DFT results

Within r2SCAN meta-GGA, Ag2Au9Ga in P4/mmm is found to have a formation energy per atom of -0.05 eV/atom.